First-principles data

crystal & symmetry & case & method & absolute Seebeck coefficient S(T = 900 K) at doping level N = 1e+18 cm⁻³ [μV K⁻¹] & absolute Seebeck coefficient S(T = 900 K) at doping level N = 1e+19 cm⁻³ [μV K⁻¹] & absolute Seebeck coefficient S(T = 900 K) at doping level N = 1e+20 cm⁻³ [μV K⁻¹] & absolute Seebeck coefficient S(T = 900 K) at doping level N = 1e+21 cm⁻³ [μV K⁻¹] \\
\hline
BaP$_{2}$ & P2$_{1}$/c & electron carriers & HSE06 + SOC & -563 & -377 & -195 & -89 \\